Calculated properties

Calculations on the band of the antisymmetric Si-O stretch of O bonded to two Si (one mode per cell) at the reacting site before the step O-SiMe3* + GaMe3 → O-GaMe2* + SiMe4 (earlier: SiMe3(NMe2) binds at O-H and loses NMe2 as HNMe2) on α-cristobalite SiO₂(101) with a single-silanol density of 4.9 nm⁻² (1.6 nm² per periodic cell) with r2SCAN+rVV10 (remark: such values missed their lab check in r2SCAN+rVV10) yield an ω_harm of 1085 cm-1 and a harmonic frequency of the deuterated isotopologue (D replacing H) of 1085 cm-1.
With binary-encounter-Bethe (BEB) theory on G0W0 levels//ωB97X-D3(BJ), we obtain for gaseous ScCl2(NMe2) (name: dichloro(dimethylamido)scandium) (remark: not checked against measurements) a total electron-impact ionization cross section at 70 eV of 19.0 Å², a total electron-impact ionization cross section at 100 eV of 18.3 Å², a total electron-impact ionization cross section at 200 eV of 14.3 Å², a total electron-impact ionization cross section at 500 eV of 8.34 Å² and a total electron-impact ionization cross section at 1000 eV of 5.03 Å².
With r2SCAN on r2SCAN+rVV10 geometries, we obtain for an F atom (bonded to C, and to Hf of the surface) of intact adsorbed hexafluorobutadiene on clean (1̄11) face of HfO₂ in the monoclinic phase (adsorbed at an areal density of 0.76/nm²) (remark: at best metastable, as a reacted form is lower) an initial-state Bader charge of F (no core hole) of -0.67 e, a Q_Bader of F (final state, incl. core-hole charge) of 0.02 e and an extra electrons in the adsorbate's Bader volumes with the core hole relative to the ground state (overestimate of charge transfer) of 0.20.
With r2SCAN on HSE06 geometries, we obtain for O at the C position next to Ti at the Si position in 4H-silicon carbide (4H polytype, charge +1, spin 1/2, on the hexagonal site of C and the quasi-cubic site of Si, about Cs symmetry, nucleus: Ti with 3 C at 2.00 to 2.14 Å and 1 O at 2.13 Å, part of the defect and with the most spin) an atomic spin population (Voronoi partitioning) of 0.805 electrons.
With LAK on r2SCAN geometries, we obtain for an O vacancy with one H 2.1 Å away (charge 0; as H on metal; the missing O was bonded to 1 Ga and 3 Zn; the metals nearest to the vacant site are Ga at 1.7 Å, Zn at 2.1 Å, Zn at 2.4 Å, Zn at 2.4 Å and Zn at 3.3 Å) in amorphous Ga-Zn oxide (Ga:Zn = 1:2) (remark: not checked against measurements; a learned potential made the glass; it may ionize in a larger cell; this form is never the stable one in HSE06) an overall ESR hyperfine broadening from In, Ga and H nuclei (standard deviation σ) of 119.1 mT, an overall ESR hyperfine broadening from In, Ga and H nuclei (standard deviation σ, single dominant nucleus excluded) of 4.9 mT and a normalized participation ratio of the spin density (~160-atom cell) of 0.036.
Calculations on (CH₃)₃CNH₂ adsorbed on Ir(111) precovered with 2.5 Me-amd per nm² (1.61 nm² cell, Me-amd: N,N'-dimethylacetamidinate) with r2SCAN+rVV10//rev-vdW-DF2 (remark: the same calculation in rev-vdW-DF2 missed its lab check on clean surfaces) yield an Ead (negative = bound) of -1.25 eV.
With HSE06, we obtain for an O vacancy near the interface of nitrided SiO2 on 4H-SiC(11-20) (0.6 Å from interface 1 in a-SiO₂, coordinated by 2 Si) (remark: one site in one model; a metastable level; this method missed its lab check) an optical charge-transition level from charge +2 to +1, relative to the 4H-SiC VBM of 1.67 eV, a Franck-Condon relaxation energy in charge state +1 after the vertical transition from +2 of 1.34 eV and a ΔQ between the relaxed geometries of charge states +2 and +1 of 3.9 amu^½ Å.
With HSE06 at r2SCAN's lattice, we obtain for B at the Al position next to Ca at the Al position in 2H-aluminum nitride (charge 0, Cs symmetry, local vibrational mode: the highest of 2, mainly a stretch of N-B) a harmonic vibrational wavenumber of 1173 cm-1.
With DD-r2SCAN + one-dimensional multiphonon theory with HSE06 coupling, we obtain for F at the N position next to Mn at the Ga position in wurtzite gallium nitride (total magnetization (μB): 4 for q = 0, 5 for q = -1) (remark: one charge is never the lowest (negative U); may be a broken-symmetry spin state; it has rearranged away from the named sites; such values missed their lab check badly, and real capture can be far faster) an electron capture cross-section σn at 300 K via direct multiphonon emission, defect charge q = 0 before capture of 1.1e-14 cm².
Calculations on the reaction Ni(EtCp)2(g) + 1/3 Si3H8(g) → NiSi(s) + 2 cyclo[C(CHCH3)CHCHCHCH](g) + 7/3 H2(g) with optB88-vdW//rev-vdW-DF2 (remark: this method missed its lab check, putting depositions too far uphill) yield an electronic contribution to the reaction energy of 0.28 eV, a ΔG_rxn (200 °C, each gas at 1 bar) of -1.90 eV, a ΔG_rxn (300 °C, each gas at 1 bar) of -2.28 eV and a ΔG_rxn (400 °C, each gas at 1 bar) of -2.66 eV.
Calculations on a Ga atom (bonded to 4 O; 3.87 Å from the defect) at interstitial H (charge -1; as a hydroxyl; nearest metals Zn at 2.5 Å, Zn at 2.5 Å, Zn at 3.3 Å, Zn at 3.4 Å and Zn at 3.6 Å) in amorphous Ga-Zn-O with Ga:Zn = 1:5 with LAK on r2SCAN geometries (remark: such values missed their lab check; a learned potential made the glass; it may ionize in a larger cell; metals trap two of the electrons, and in HSE06 such forms are almost never as stable as charge +1) yield a ⁷¹Ga quadrupole coupling constant (C_Q) of 10.6 MHz.
With ωB97M-V//r2SCAN+rVV10, we obtain for the reaction PH3(g) + CH3* → PH2* + CH4(g) (exchange with a surface group; the molecule's H atom bonds to the surface group's C atom, and the rest of the molecule stays on the surface) at a surface Ga atom on GaAs(111)A-2×2, otherwise clean (with an H-terminated As neighbour, 1.66 nm² supercell) (remark: not checked against measurements) an adsorption energy before reaction (negative if bound) of -0.60 eV, an energy change on going from the separated reactants to the separated products of -0.71 eV, an E(adsorbed products) − E(separated reactants), before desorption of -0.91 eV and a desorption energy of the gas-phase product of 0.20 eV.